Within r²SCAN ΔSCF on r²SCAN+rVV10 geometries, a surface As atom (bonded to 3 Ga, and to Si of the adsorbate; 0.3 Å below the adsorbate-free surface's top heavy atom) beside the adsorbed product of the step SiH3(NiPr2) → SiH3* + NiPr2* on clean GaAs(110) surface (adsorbate coverage of 0.74 per nm²) (remark: its lab check passed, but had no case like this; its calibration, in a metal, may not carry over; the product may have lower forms) is found to have a core-level As 3d5/2 binding energy (from the vacuum level of the adsorbate-free surface, calibrated to one measured line) of 46.02 eV.

A substitutional nitrogen impurity at the carbon site paired with a substitutional sulfur impurity at the carbon site in 4H-SiC (ground-state configuration in each charge state) was studied in r2SCAN (remark: not checked against measurements), where its transition level above valence band (+1/0) equals 2.51 eV, its pressure coefficient of the transition level's height above the valence band (+1/0) equals 4 meV/GPa and its pressure coefficient of the transition level's depth below the conduction band (+1/0) equals -2 meV/GPa.

Within a mean-field microkinetic model on rev-vdW-DF2 (worse than guessing on published processes), thermal ALD of Rh on Rh(100) from Rh(MeCp)(chd), then O3 (doses: 10 Pa for 2 s then 100 Pa for 10 s, with 5 s purges, chd: 1,3-cyclohexadiene) (remark: this model missed its lab check; the model has no sink for the precursor's carbon, so any that stays limits growth; saturation is unsure, as dense layers rebuild the surface; the precursor may go on decomposing, so the real window may end far lower; the film may be impure) is found to have a lowest temperature of the ALD window (scanned from 50 to 400 °C) of 200 °C.

Within transition-state theory on HSE06//r²SCAN+rVV10 with r²SCAN+rVV10's prefactor, a single Pt adatom on F-terminated Si(111) (one F per surface Si atom) (remark: the same calculation in r2SCAN+rVV10 missed its lab check on barriers; the adatom is metastable, as it's lower once it enters or rearranges the surface; it lies within the top layers, so is no ordinary adatom; the saddle lies beneath the surface; an idealized termination) is found to have a rate per path of hopping in the easiest direction (25 °C) of 2200 s⁻¹, a rate per path of hopping in the easiest direction (100 °C) of 140000 s⁻¹, a rate per path of hopping in the easiest direction (250 °C) of 1.7e+07 s⁻¹ and a rate per path of hopping in the easiest direction (400 °C) of 2.4e+08 s⁻¹.

A substitutional technetium impurity at the titanium site in tetragonal SrTiO$_3$ (I4/mcm) (charge +1, spin 1, about C1 symmetry, nucleus: Ti with 6 O at 1.89 to 2.01 Å, 3.91 Å from the atom with the most spin) was studied in r²SCAN on HSE06 geometries (remark: not checked against measurements; some of the distortion may be the host's own), where its quadrupole coupling eQVzz/h of ⁴⁷Ti equals -4.08 MHz.

Within LAK on r²SCAN geometries, an O atom (bonded to 4 Zn; to 5 Zn without the defect; 3.02 Å from the defect) at interstitial H (charge -1; as a hydroxyl; nearest metals Zn at 2.3 Å, Zn at 2.3 Å, Zn at 2.4 Å, Zn at 2.6 Å and Zn at 2.9 Å) in amorphous Ga-Zn oxide (Ga:Zn = 1:5) (remark: such values missed their lab check; a learned potential made the glass; it may ionize in a larger cell; metals trap two of the electrons, and in HSE06 such forms are almost never as stable as charge +1; includes a lasting rearrangement of the glass) is found to have a quadrupole coupling C_Q of ¹⁷O of 1.46 MHz.

(K,Ta)-substituted perovskite CaTiO$_3$ with 2 K_Ca and 2 Ta_Ti in a 8-f.u. cell (single quasirandom configuration, fully relaxed at zero pressure) was studied in LDA (remark: not checked against measurements; the perovskite cell's tilts and polarity may come from its cation order), where its energy relative to 0.75 perovskite CaTiO3 + 0.25 perovskite KTaO3 equals 125.9 meV per formula unit.

the aqueous conversion of [Ce(C6H6O7)(H2O)5]²⁺ (square antiprismatic, singlet, ligand bound by 1 alcohol O and 2 carboxyl O, protonated at carboxyl O ×2) to [Ce(C6H6O7)(H2O)6]²⁺ (capped square antiprismatic, singlet, ligand bound by 1 alcohol O and 2 carboxyl O, protonated at carboxyl O ×2) (balanced by liquid water; ligand, in any protonation state: citrate) was studied in ωB97M-V/SMD//B3LYP-D4 with 12 explicit outer waters and a learned potential's vibrations (remark: not checked against measurements; unsure by about 10 kJ/mol), where its standard Gibbs energy change at 25 °C equals 31.0 kJ/mol.